DFT results

[DFT-HSE06] monoclinic Ag2CuO12P4 (C2/c, no. 15): theoretical energy gap = 3.40 eV
[DFT-HSE06] MnFe2Rh3 (P4/mmm): theoretical energy gap = 0.00 eV
[DFT-HSE06] rhombohedral CsEuS2 (R-3m, no. 166): theoretical energy gap = 1.06 eV
[DFT-HSE06] rhombohedral BiHfMg2O6 (R3, no. 146): theoretical energy gap = 0.90 eV
[DFT-HSE06] MgNiSi (Pnma): theoretical energy gap = 0.00 eV
[DFT-HSE06] trigonal F2HLi3 (P3m1, no. 156): theoretical energy gap = 6.06 eV
[DFT-HSE06] tetragonal AuBi5Na2O11 (P4/mbm, no. 127): theoretical energy gap = 1.97 eV
[DFT-HSE06] PdAlCr4S8 (I-4m2): theoretical energy gap = 1.35 eV